Computed values

Si0.5Ge0.5(100)-(2×1):H (1 H per dimer atom), reaction SiH4 → SiH3* + H* (opening one of the surface's Si-Ge bonds), 1.22 nm² supercell | r2SCAN+rVV10 (remark: one random arrangement of the alloy) | Si–Ge bond length of the newly formed bond in the product: 2.38 Å | H–Si bond length of the newly formed bond in the product: 1.49 Å
clean Ge(001)-2×1, strained by +1.5% in its plane, reaction SiHCl3(g) → SiHCl2* + Cl* (dissociative adsorption; the two halves go to facing atoms of two dimer rows) at whichever two nearby dimer atoms give the lowest path (bare Ge and bare Ge), 2.64 nm² cell | r2SCAN+rVV10 | length of the newly formed Si-Ge bond in the product: 2.37 Å | length of the newly formed Cl-Ge bond in the product: 2.22 Å